DFT results

crystal; symmetry; case; functional; theoretical Eg (direct) [eV]
AlGa7Se8; P3m1; -; evGW@r²SCAN; 2.495
P5Sb; Cm; fixed AsP5 cell; HSE06+D3(BJ); 0.817
Sn4TiS4Se6; P3m1; +2.25% biaxial strain in the (0001) plane, other dimensions held; HISS; 1.604
RhAlCl6; C2; -; HSE06+D3; 3.666
Ge7Si4Sn; P1; -; HSE06; 0.922
Al5As3PSb; R3m; -; AM05; 0.753
Ba3O2Se; P-3m1; fixed Ba3O2S cell; TASK; 3.123
CuSSeY; Cmm2; -; GW (G0W0 from PBEsol); 1.616
Ga5InSe3Te3; Cm; under uniaxial strain of +1% in the [010] direction; LDA; 0.878
Ba2PbSnSe3S; Pm; +2% uniaxial strain along [001], other dimensions held; DD-r²SCANH; 2.171
HgS2Te2Zn3; R3m; -; HSE06; 0.245
Ba2GeTe2F2; P-4m2; -; BLYP; 1.427